When Ge2SeS (R3m) is calculated with rev-vdW-DF2, the formation energy from the elements is -0.27 eV/atom.
When ZnSiCO (R3m) is calculated with r2SCAN, the formation energy from the elements is -1.04 eV/atom.
We ran r²SCAN+U on LaMoO3 (Cmcm) and found that its formation energy from the elements is -2.87 eV/atom.
We ran HSE06 on Lu3ScSi4O14 (P2) and found that its formation energy from the elements is -3.34 eV/atom.
We ran r2SCAN on Mg6CBi2 (Fm-3m) and found that its formation energy from the elements is -0.14 eV/atom.
When CdZn2Se2Br2 (P-4m2) is calculated with r2SCAN, the formation energy from the elements is -0.89 eV/atom.
When Cu2Si (P63/mmc) is calculated with r2SCAN, the formation energy from the elements is 0.12 eV/atom.
We ran r2SCAN on Ca122 (CaFe2As2) (P-3m1) and found that its formation energy from the elements is -0.58 eV/atom.
We ran HSE06 on ZnInAl3As4Se (Cm) and found that its formation energy from the elements is -0.59 eV/atom.
When ScGe3 (Cmcm) is calculated with r2SCAN, the formation energy from the elements is -0.38 eV/atom.
We ran r²SCAN+U on V2Mo3O14 (C2) and found that its formation energy from the elements is -2.00 eV/atom.
We ran r²SCAN+rVV10 on KAg3Sn4Ge3Si3As12 (R3) and found that its formation energy from the elements is -0.11 eV/atom.